Computed values

At the r2SCAN level, 3C-SiC (F-43m) with Mn on 3.12% of the C sites (1.5×10²¹ cm⁻³) (periodic array of neutral dopants, at the undoped r2SCAN lattice, site symmetry m, no spin-orbit coupling) (remark: not checked against measurements; another form is close in energy, and other methods may prefer it; the valence band edge is ill-defined) shows a calculated mean energy of the second-lowest minority-spin impurity band in the gap above the valence band edge of 1.05 eV, a calculated E_bottom of the second-lowest minority-spin in-gap impurity band measured from the VBM of 0.90 eV, a calculated upper edge of the second-lowest minority-spin in-gap impurity band relative to the VBM of 1.10 eV, a filling of the second-lowest minority-spin dopant-induced band in the gap of 100 %, a percentage of the second-lowest minority-spin in-gap impurity band on Mn of 62 % and a percentage of the second-lowest-energy minority-spin dopant-induced gap band residing on atoms next to manganese of 12 %.